DFT results

| Compound | System | Functional | Remark | Result |
|---|---|---|---|---|
| As-substituted γ-InSe (R3m, 6.25% As on the Se site, 1.1×10²¹ cm⁻³) | bulk layered crystal, periodic neutral dopants, site beside 3 In (lower half of its layer, along z), undoped r2SCAN+rVV10 lattice, site symmetry 3m, no SOC | HSE06 on r2SCAN+rVV10 geometries | not checked against measurements; another form is close in energy, and other methods may prefer it | spectral weight retained by the unfolded band at E_F 58 %; As band character at E_F 21 %; replaced-atom character of the undoped band at the Fermi surface 4.4 % |
| cubic BN (F-43m) with O on 3.12% of the N sites (2.7×10²¹ cm⁻³) | periodic array of neutral dopants, at the undoped r2SCAN lattice, no spin-orbit coupling | r2SCAN | not checked against measurements | spectral weight retained by the unfolded band at E_F 58 %; O band character at E_F 8.3 %; replaced-atom character of the undoped band at the Fermi surface 1.2 % |